Calculated properties

RPBE run on Ge solute occupying a host-atom site in the Σ5 (310)/[001] symmetric tilt GB of fcc Cu, GB coverage of one Ge atom per 0.20 nm², uniaxial strain along the GB normal at 0 K with no lateral strain, 40-site bicrystal supercell, shortest dimension 3.6 Å, 12 Å between GBs, zero strain at the solute-free bicrystal length, positive in tension finished: normal stress σ_n (ε = 0%) = -1.5 GPa, normal stress σ_n (ε = 3%) = 2.7 GPa, normal stress σ_n (ε = 6%) = 6.1 GPa, normal stress σ_n (ε = 9%) = 8.6 GPa, normal stress σ_n (ε = 12%) = 10.2 GPa, normal stress σ_n (ε = 13.5%) = 10.3 GPa